a-InGaO (In:Ga = 1:5), Ga atom (bonded to 5 O at 1.81 to 2.27 Å), defect-free, quenched sample 5
functional: HSE06 on r2SCAN geometries
remark: such values missed their lab check; a learned potential made the glass
quadrupole coupling C_Q of ⁷¹Ga: 24.3 MHz

amorphous Ga2O3, Ga atom (bonded to 4 O at 1.76 to 2.14 Å), defect-free, quenched sample 5
functional: HSE06 on r2SCAN geometries
remark: such values missed their lab check; a learned potential made the glass
quadrupole coupling C_Q of ⁷¹Ga: 41.1 MHz

a-GaZnO (Ga:Zn = 5:1), Ga atom (bonded to 4 O; 2.42 Å from the defect) at interstitial H (charge -1; as a hydroxyl; nearest metals Ga at 2.3 Å, Ga at 2.4 Å, Ga at 2.6 Å, Zn at 2.7 Å and Ga at 3.1 Å)
functional: HSE06 on r2SCAN geometries
remark: such values missed their lab check; a learned potential made the glass; metals trap two of the electrons
quadrupole coupling C_Q of ⁷¹Ga: 9.6 MHz